Simulation summary

Q: What does r2SCAN ΔSCF on r2SCAN+rVV10 geometries give for a Si atom (in C8H21N2Si; bonded to H and 2 N, and to Co of the surface) of reacted SiH2(NHtBu)2 (split into C8H21N2Si (on Co and Si) and H (on Co and Si)) on clean Si-Co-Si trilayer-terminated CoSi2(111) (adsorbate coverage of 0.91 per nm²) (remark: its lab check passed, but had no case like this; other products may be lower)?
A: The E_B(Si 2p3/2) (E_F = 0, calibrated to one experimental line) is 100.30 eV, the Si 2p3/2 core-level shift with respect to the substrate line is 0.91 eV, the Si 2p3/2 initial-state shift vs. the substrate line is 0.11 eV and the final-state term of ΔE_B(Si 2p3/2) relative to the substrate peak is 0.80 eV.

Q: What does r2SCAN ΔSCF on r2SCAN+rVV10 geometries give for a surface Si atom (bonded to 3 Si, and to N of the adsorbate; 1.7 Å below the adsorbate-free surface's top heavy atom) beside reacted Zr(NMe2)4 (split into C6H18ClN3Zr (with Cl from the slab, with no bond to the surface) and C2H6N (on Si)) on 2×1-reconstructed Si(100) slab with both atoms of every dimer singly Cl-terminated (adsorbate coverage of 0.85 per nm²) (remark: its lab check passed, but had no case like this; other products may be lower)?
A: The Si 2p3/2 core-electron binding energy (CEBE) from the adsorbate-free substrate's vacuum level on a scale anchored to one measured line is 105.67 eV, the Si 2p3/2 core-level shift with respect to the substrate line is 0.75 eV, the Si 2p3/2 initial-state shift vs. the substrate line is 0.57 eV and the final-state term of ΔE_B(Si 2p3/2) relative to the substrate peak is 0.18 eV.

Q: What does HSE06 ΔSCF on r2SCAN+rVV10 geometries give for a Si atom (in C3H9Si; bonded to 3 C, and to O of the surface) of the adsorbed product of the step O-H* + SiMe3Cl → O-SiMe3* + HCl on OH-terminated amorphous SiO2 (4.1 OH nm⁻²) (adsorbate coverage of 0.69 per nm²) (remark: its lab check passed, but had no case like this; one small patch, and a learned potential made the glass; the surface is metastable, as it has a lower form; the product may have lower forms)?
A: The Si 2p3/2 core-electron binding energy (CEBE) from the adsorbate-free substrate's vacuum level on a scale anchored to one measured line is 106.62 eV and the Si 2p3/2 core-level shift with respect to the substrate line is -2.29 eV.

Task: estimate the r2SCAN ΔSCF on r2SCAN+rVV10 geometries result for a surface Si atom (bonded to 4 Ni and Si, and to Ge of the adsorbate; 0.1 Å above the adsorbate-free surface's top heavy atom) beside reacted GeH4 (split into GeH3 (on Ni and Si) and H (on Si)) on bare NiSi(010), in the setting Pnma, whose b is the shortest axis (coverage 0.89 per nm²) (remark: its lab check passed, but had no case like this; the thin slab distorts; the surface is metastable, as it has a lower form; other products may be lower).
Answer: E_B(Si 2p3/2) (E_F = 0, calibrated to one experimental line) 99.38 eV, Si 2p3/2 core-level shift with respect to the substrate line -0.19 eV, Si 2p3/2 initial-state shift vs. the substrate line -0.11 eV and final-state term of ΔE_B(Si 2p3/2) relative to the substrate peak -0.08 eV

Task: estimate the HSE06 ΔSCF on r2SCAN+rVV10 geometries result for a surface Si atom (bonded to 4 N; 1.6 Å below the surface's top heavy atom; one of 9 alike) of β-Si3N4(0001) with 6.0 Si-H and 6.0 NH per nm² (remark: its lab check passed, but had no case like this).
Answer: Si 2p3/2 binding energy (referenced to the vacuum level, calibrated to one measured line) 105.73 eV